Computed values

crystal & space group & case & theory & result \\
\hline
MoSi2-type Ti₂Zn & #139 & - & DFT (PBEsol) & V/N 15.7 Å³/atom \\
HfTiGe & #125 & 2/2 superlattice & DFT (PBEsol) & formation enthalpy -0.64 eV/atom \\